First-principles data

Formula & Functional & Remark & Electron injection barrier [eV] & Hole injection barrier [eV] \\
\hline
TiAl$_2$/AlGaN$_2$ (0001) & r2SCAN with HSE06 band edges & this method failed its lab check & 1.03 & 3.15 \\
RuB$_2$/Ge (111) & r2SCAN with HSE06 band edges & this method failed its lab check & 0.67 & -0.01 \\